Simulation summary

Task: estimate the r2SCAN result for Zn substituting for Al at the Σ3 (111)[11̄0] symmetric tilt grain boundary in NiAl with the CsCl structure (segregation site: most compressed Al, boundary area per solute atom = 0.57 nm²) (remark: not checked against measurements).
Answer: E_seg relative to a substitutional site in bulk NiAl (negative if bound) 0.01 eV